## monoclinic H₃PO₄ (Cm)
rev-vdW-DF2 results
mean electron mass: 0.51 electron masses

## monoclinic C₁₀H₁₀At₂N₂Pd (C2/m)
DFT-HSE06 results
remark: doubtful
mean electron mass: 0.49 electron masses

## tetragonal RbAgC₂ (P4₂/mmc), on the lattice of CsAgC2
mBJ results
mean electron mass: 0.57 electron masses

## tetragonal CSe₂ (P4₂/mnm), at 3 GPa
HISS results
mean electron mass: 0.59 electron masses

## orthorhombic BaPb₄Te₅ (Immm)
SOGGA results
remark: doubtful
mean electron mass: 0.16 electron masses

## monoclinic InAl₂AsSb₂ (Cm)
DFT-PBEsol results
mean electron mass: 0.06 electron masses

## Ca2Zr2S3O3 (Fmm2)
DFT-r2SCAN results
mean electron mass: 0.52 electron masses

## titanite-type CaGe₂O₅ (C2/c), +2.4% biaxial strain in the (100) plane
DFT-PBEsol results
mean electron mass: 0.32 electron masses

## orthorhombic GaAlSe₃ (Cmc2₁), +2.4% biaxial strain in the (010) plane
rev-vdW-DF2 results
mean electron mass: 0.12 electron masses

## ilmenite-type MgGeO₃, -0.5% uniaxial strain along [1-100]
DFT-HSE06 results
mean electron mass: 0.35 electron masses

## monoclinic Zn₂P₂O₇ (P2₁/c)
DFT-r2SCAN results
mean electron mass: 0.43 electron masses

## monoclinic LiC₂S₂ (C2/m)
DFT-PBEsol results
mean electron mass: 0.53 electron masses

## triclinic C₈H₁₄O₆Te₂ (P1̄)
r²SCAN+D3(BJ)-ATM results
mean electron mass: 1.77 electron masses

## tetragonal K₂LiScBr₆ (I4/m)
DFT-PBEsol results
remark: doubtful
mean electron mass: 2.39 electron masses

## rhombohedral LaGaO3 (R-3c)
DFT-PBEsol results
mean electron mass: 0.50 electron masses

## La3TiO4Cl5 (Pnma), -2% biaxial strain in the (100) plane
r²SCAN+D3(BJ) results
mean electron mass: 2.25 electron masses